Computed values

According to optB88-vdW//rev-vdW-DF2, the reaction HCOOH* → CHOH* + O* on Rh(111) precovered with 1.3 (Cp) per nm² (1.57 nm² cell) (remark: the same calculation in rev-vdW-DF2 missed its lab check on clean surfaces' barriers; the clean surface's cell may differ in width) has an energy of the transition state less that on the clean surface, both relative to the gas of -0.07 eV.

At the rev-vdW-DF2 level, the reaction SiH₄* → SiH₃* + H* on Si-terminated tetragonal MoSi₂(112) precovered with 1.8 C₆H₆ per nm² (1.65 nm² cell) (remark: this method missed its lab check on clean surfaces' barriers; the clean surface's cell may differ in width; it binds differently on the clean surface) shows an energy of the transition state less that on the clean surface, both relative to the gas of -0.08 eV.